Calculated properties

Q: What does HSE06 give for CsAuS2 (P4/mbm)?
A: The total magnetic moment per atom is 0.00 Bohr magnetons per atom.

Q: What does PBE give for Ag1 Bi3 S2 Te3 (P2<sub>1</sub>/m, no. 11)?
A: The average volume per atom is 30.5 Å^3/atom.

Task: estimate the PBE result for Pt1 Sc1 (P6<sub>3</sub>/mmc, no. 194).
Answer: theoretical density 9.81 g/cc, E<sub>coh</sub> 5.80 eV/atom and N(E<sub>F</sub>) 0.73 per eV per atom

In the lab, LaFeO3 (Pnma) shows a density of 6.705 g/cm³ (orthorhombic perovskite, Pbnm, powder, XRD Rietveld refinement).
Task: estimate the r2SCAN+U result for lanthanum orthoferrite (LaFeO<sub>3</sub>).
Answer: theoretical density 6.60 g/cc and formation energy with respect to competing phases -81 meV per atom